DFT results

orthorhombic YMnWO₆ in No. 33; DFT (r2SCAN); G-modulus 88 GPa; elastic modulus (E) 225 GPa
triclinic Ba₉Nb₁₀O₃₀ in No. 2; DFT (r2SCAN); G-modulus 104 GPa; elastic modulus (E) 263 GPa
orthorhombic NbTcO₄ in No. 60; DFT (r2SCAN); G-modulus 115 GPa; elastic modulus (E) 300 GPa
rhombohedral Ca₂HfTiO₆ in No. 148; DFT (r2SCAN); G-modulus 63 GPa; elastic modulus (E) 164 GPa
monoclinic GdAs₃₁Te₁₆Se₃₂ in No. 8; r²SCAN+rVV10; G-modulus 18 GPa; elastic modulus (E) 43 GPa
monoclinic Rb₃Gd₂ScO₆ in No. 12; r²SCAN+rVV10; G-modulus 54 GPa; elastic modulus (E) 136 GPa
monoclinic MgZr₂O₅ in No. 15; DFT (r2SCAN); G-modulus 63 GPa; elastic modulus (E) 167 GPa
tetragonal Zr₂Nb₃AlGeSi₂ in No. 76; DFT (r2SCAN); G-modulus 109 GPa; elastic modulus (E) 269 GPa
triclinic Ba₃Sr₂Sc₄NbO₁₃ in No. 2; DFT (r2SCAN); G-modulus 64 GPa; elastic modulus (E) 163 GPa
orthorhombic CsBaF₃ in No. 62; DFT (r2SCAN); G-modulus 11 GPa; elastic modulus (E) 31 GPa
orthorhombic LiVO₃ in No. 29; r²SCAN+U; G-modulus 24 GPa; elastic modulus (E) 60 GPa
La3Nb8O24 in C2/m; DFT (r2SCAN); G-modulus 78 GPa; elastic modulus (E) 206 GPa